First-principles data

1. amorphous MoO3 with 4.1 OH per nm² (a model of molybdenum's native oxide), carrying the product of O-H* + Ru(acac)3 → O-Ru(acac)2* + Hacac, reaction Ru(acac)2* + H2 → RuH(acac)* + Hacac, 1.46 nm² cell: r²SCAN+rVV10 (remark: one patch of a glass that a learned potential made; the precursor's own reaction is doubtful) ZPE correction to the transition-state energy, relative to the separated reactants 0.13 eV
2. α-cristobalite SiO2(101) surface with 4.9 NH2 groups per nm², reaction N-H* + RuCp2 → N-Ru(C5H5)* + CpH (RuCp2 = bis(cyclopentadienyl)ruthenium), slab cell with a surface area of 1.63 nm²: r²SCAN+rVV10 (remark: the slab has a lower form; the surface is metastable, as it has a lower form) ZPE correction to the transition-state energy, relative to the separated reactants -0.11 eV
3. Ru(dmpd)2-dosed a-Ta2O5, 4.7 OH/nm², i.e. O-H* + Ru(dmpd)2 → O-Ru(dmpd)* + Hdmpd, reaction Ru(dmpd)* + H2 → RuH* + Hdmpd, slab cell with a surface area of 1.27 nm²: r²SCAN+rVV10 (remark: one patch of a glass that a learned potential made; the precursor's own reaction is doubtful; the reference surface relaxed to a lower form; the saddle covers only part of the step; the slab has a lower form) ZPE correction to the transition-state energy, relative to the separated reactants 0.16 eV
4. amorphous Al2O3 with 7.2 OH per nm², reaction O-H* + GaCl3 → O-GaCl2* + HCl, 1.11 nm² cell: r²SCAN+rVV10 (remark: one patch of a glass that a learned potential made; other bonds change too; the saddle covers only part of the step; the slab has a lower form) ZPE correction to the transition-state energy, relative to the separated reactants 0.04 eV